Calculations on Ca2PtN2 [Immm] with HSE06 with spin-orbit coupling where it matters, averaged at 300 K, over all directions yield a mean hole mass in HSE06 of 0.72 mₑ.

With Boltzmann equation in PBEsol, we obtain for Os2Ge3 [Pbcn] (temperature: 300) a mean lattice thermal conductivity at 300 K by the Boltzmann equation in PBEsol of 3.88 W/(m K), a lattice thermal conductivity in its worst direction at 300 K by the Boltzmann equation in PBEsol of 3.35 W/(m K), a ratio of the best direction's lattice thermal conductivity to the worst's at 300 K by the Boltzmann equation in PBEsol of 1.35, a mean width of the phonons, as a share of their frequency, at 300 K by the Boltzmann equation in PBEsol of 1.36 % and a share of the lattice thermal conductivity that is tunnelling between modes at 300 K by the Boltzmann equation in PBEsol of 10.48 %.

With r2SCAN, we obtain for MgAgIn2 [P4/mmm] a shear modulus of 9 GPa and a Young's modulus of 26 GPa.

With r2SCAN, we obtain for the (11-20) Ti4TaOs surface [P3m1] a surface energy of 2.3 J/m².